Stillinger-Weber (force field) predicts that Hg2Zn2S3Te (P3m1) has an elastic constant C44 of 21.60 GPa, a Poisson's ratio (Hill average) of 0.366, a longitudinal speed of sound in a polycrystal of 4.281 km/s, a transverse speed of sound in a polycrystal of 1.967 km/s and an elastic Debye temperature of 228.2 K. PET-OMAD-S (machine-learned potential) predicts that Ba3GeSe4 (#123) has an elastic constant C44 of 12.69 GPa, a Poisson's ratio (Hill average) of 0.282, a longitudinal speed of sound in a polycrystal of 3.693 km/s, a transverse speed of sound in a polycrystal of 2.035 km/s and an elastic Debye temperature of 211.7 K.